Simulation summary

yttrium manganese carbide Y3Mn2C6 (space group #176)
functional: DFT-r2SCAN
states at the Fermi level: 0.19 per eV per atom

Cu8Ge3 (space group C2/m)
functional: DFT-r2SCAN
states at the Fermi level: 0.31 per eV per atom

magnesium nickel silicide Mg2Ni12Si7 (space group #174)
functional: DFT-r2SCAN
states at the Fermi level: 0.46 per eV per atom

Ti6VGa5 (space group P2/m)
functional: DFT-r2SCAN
states at the Fermi level: 0.52 per eV per atom

Ti-Co-Rh compound Ti6CoRh (space group #139)
functional: DFT-r2SCAN
states at the Fermi level: 1.00 per eV per atom

Sc-Pt-Au compound Sc2Pt5Au (space group #55)
functional: DFT-r2SCAN
states at the Fermi level: 0.41 per eV per atom

rhodium iridium germanide RhIrGe2 (space group #11)
functional: DFT-r2SCAN
states at the Fermi level: 0.48 per eV per atom

Tb2Al3Ge4 (space group Cmce)
functional: DFT-r2SCAN
states at the Fermi level: 0.23 per eV per atom

Zr-Fe-Zn compound ZrFe2Zn20 (space group #227)
functional: DFT-r2SCAN
states at the Fermi level: 0.28 per eV per atom

lanthanum rhodium iridium nitride La6RhIr2N (space group #146)
functional: DFT-r2SCAN
states at the Fermi level: 0.35 per eV per atom

SrTi3Bi4 (space group Fmmm)
functional: r2SCAN+rVV10
states at the Fermi level: 0.33 per eV per atom

Zn3Sn (space group P-1)
functional: DFT-r2SCAN
states at the Fermi level: 0.25 per eV per atom

Mn-Co-Zn compound MnCo2Zn2 (space group #166)
functional: DFT-r2SCAN
states at the Fermi level: 0.48 per eV per atom

Ba-Ga-Bi compound BaGa2Bi2 (space group #139)
functional: r2SCAN+rVV10
states at the Fermi level: 0.30 per eV per atom

LaZrFe2Ge2C (space group Cm)
functional: DFT-r2SCAN
states at the Fermi level: 0.39 per eV per atom

Sc5VN6 (space group C2/m)
functional: DFT-r2SCAN
states at the Fermi level: 0.19 per eV per atom

La-Cu-Sn compound LaCu2Sn2 (space group #139)
functional: DFT-r2SCAN
states at the Fermi level: 0.30 per eV per atom

Ba-Pt-Au compound Ba4PtAu2 (space group #12)
functional: DFT-r2SCAN
states at the Fermi level: 0.47 per eV per atom

Mn-Cu-Au compound MnCuAu6 (space group #12)
functional: DFT-r2SCAN
states at the Fermi level: 0.32 per eV per atom

Mg-Au-Ga compound Mg6AuGa (space group #139)
functional: DFT-r2SCAN
states at the Fermi level: 0.34 per eV per atom

La-Sn-Bi compound La2SnBi6 (space group #12)
functional: r2SCAN+rVV10
states at the Fermi level: 0.48 per eV per atom

Mo-Rh-In compound MoRh6In (space group #123)
functional: DFT-r2SCAN
states at the Fermi level: 0.67 per eV per atom

Sr-Zn-In compound SrZnIn4 (space group #63)
functional: DFT-r2SCAN
states at the Fermi level: 0.33 per eV per atom

GaLa4Se2Te (space group #10)
functional: r2SCAN+rVV10
states at the Fermi level: 0.56 per eV per atom